Simulation summary

When AlAs (-1.5% isotropic strain within the (110) plane) is calculated with PET-OMAD-S (machine-learned potential), the strain energy is 4.579 meV per atom and the mean in-plane normal stress in the tension-positive convention is -2.126 GPa.

We ran HSE06@PBE on AlAs2Ga2P (space group Imm2, No. 44) (-0.5% isotropic strain within the (001) plane) and found that its calculated smallest valence-to-conduction band gap at the same k-point is 1.864 eV.